DFT results

r2SCAN predicts that TmIrSn (space group P$\bar{6}$2m, No. 189) has a ħω_p of 3.7 eV, a r.m.s. band velocity at the Fermi level of 0.42 ×10⁶ m/s, a logarithmic average phonon frequency ω$_{log}$ of 8.9 meV, a coupling-weighted RMS phonon energy of 12 meV, a product λ⟨ω²⟩ of electron-phonon coupling strength and mean-square phonon energy of 85 meV² and a λ-weighted median phonon energy of 11 meV.